Computed values

Formula; Space group; Functional; Longitudinal acoustic velocity (polycrystalline average) [km s⁻¹]; Polycrystalline shear wave velocity [km s⁻¹]; Elastic Debye temperature θD [K]; lab value
Al1 Sb1; -; PBE; 4.650; 2.664; 283.4; longitudinal speed of sound = 4.85 km/s (298 K), transverse speed of sound = 2.84 km/s, Debye temperature = 292 K
Al3 Si5 Ti4; Cm, No. 8; PBEsol; 8.176; 5.055; 679.6; -